Computed values

Q: What does optPBE-vdW give for the (110) surface of TiNi2Ga (P4/mmm) (8.5 Å film)?
A: The electronic DOS in a window of about ±0.2 eV centered on the Fermi energy is 0.799 states/eV per atom.

Task: estimate the MS-PBEl result for a (001) slab of BaAsF (Cmcm) (10.7 Å film) (remark: doubtful).
Answer: work function 2.63 eV

Task: estimate the HSE06 result for the (10-10) surface of BaY2S3 (P-3m1) (10.3 Å film).
Answer: calculated E_g 0.00 eV

Q: What does LAK give for zirconium incorporated on the lanthanum sublattice in LaScAl4 (F-43m) (25% Zr)?
A: The electronic DOS in a window of about ±0.4 eV centered on the Fermi energy is 0.502 states/eV per atom.

Q: What does r2SCAN+rVV10 give for bismuth incorporated on the tin sublattice (site 2 of 3) in Sn3PtS3Se5 (P3m1) (1 in 9)?
A: The lattice parameter a is 3.764 Å, the unit cell dimension c is 23.21 Å, the mean dopant-site bond length (CN = 6) is 2.806 Å and the per-atom volume change ΔV/V_0 is -0.345 %.

Q: What does r2SCAN give for phosphorus incorporated on the sulfur sublattice in Cu2ZnSnSSe3 (P1) (1 in 4)?
A: The lattice parameter a is 5.619 Å, the b lattice parameter is 5.617 Å, the unit cell dimension c is 6.892 Å, the mean dopant-site bond length (CN = 4) is 2.304 Å and the per-atom volume change ΔV/V_0 is -0.027 %.

Q: What does r2SCAN give for a (10-10) slab of TaRu5 (P-62m) (8.2 Å film)?
A: The surface energy γ is 3.12 J m-2.

Q: What does LDA give for a (11-20) slab of GaAlP2 (R-3m) (7.7 Å film)?
A: The E_vac − E_VBM is 5.33 eV.

Task: estimate the MACE-MPA-0 (machine-learned potential) result for Ni6InSn (P-6m2).
Answer: compression modulus 158 GPa

Task: estimate the HSE06 result for a (100) slab of HgZn2Te3 (I-4m2) (6.6 Å film).
Answer: calculated minimum direct band gap 2.017 eV

Q: What does HSE12s give for silver indium telluride (I-42d)?
A: The calculated largest spacing between adjacent energy levels near the Fermi level is 1.035 eV and the calculated energy of the lowest unoccupied state relative to the highest occupied state is 1.035 eV.
In experiments on it, the band gap is 1.0 eV (bulk).

Task: estimate the r2SCAN result for a neutral missing niobium atom (site 1 of 5) in Nb8AsP7 (P1) (32-atom cell).
Answer: mean outward displacement of first-shell atoms from the defect site -0.009 Å and maximum host-atom displacement 0.139 Å

Task: estimate the BEEF-vdW result for a (10-10) slab of SrMgAg2Zn2 (P-3m1) (11.7 Å film) (remark: doubtful: it includes the strain energy of another functional's geometry).
Answer: surface energy γ 0.84 J m-2

Q: What does PBEsol give for a (100) slab of CoAgAl (I4mm) (8.7 Å film)?
A: The electronic DOS in a window of about ±0.2 eV centered on the Fermi energy is 0.703 states/eV per atom, the spin polarization near E_F is -40.16 % and the maximum site-projected spin moment is 1.551 μB.

Task: estimate the HSE06 result for Sc2LiAgHf2Se8 (Imm2).
Answer: mean interatomic distance between silver and its 4 nearest neighbouring atoms 2.601 Å

Q: What does LDA give for phosphorus incorporated on the selenium sublattice (next to 2 Pt and 1 Te) in Pt2SSe2Te (P2_1) (6.25% P) (remark: doubtful: the moment doesn't fit the electron count, so bands are partly filled on this k-mesh)?
A: The calculated largest spacing between adjacent energy levels near the Fermi level is 0.657 eV and the calculated energy of the lowest unoccupied state relative to the highest occupied state is 0.000 eV.